Computed values

crystal; symmetry; theory; min. optical phonon freq. at Γ (imag. as negative) [cm⁻¹]
Ni3Ru2Co2; R3m; SevenNet-l3i5 (machine-learned potential); 44.20